Task: estimate the DFT-r2SCAN result for an O atom (bonded to 3 In; to 3 In and 1 Ga without the defect; 1.60 Å from the defect) at an O vacancy (charge +2; the missing O was bonded to 2 In and 1 Zn; nearest metals In at 1.9 Å, In at 2.3 Å, Zn at 2.4 Å, Ga at 3.4 Å and Ga at 3.5 Å) in amorphous InGaZnO4 (remark: not checked against measurements; a learned potential made the glass; includes a lasting rearrangement of the glass; without the cell's charged background, about 0.2 eV higher per unit of positive charge; with the core hole its sign may differ).
Answer: O 1s binding energy shift without final-state effects, relative to the O average in the defect-free film 0.17 eV and O 1s BE shift (initial state only, same atom, defective minus pristine) 0.05 eV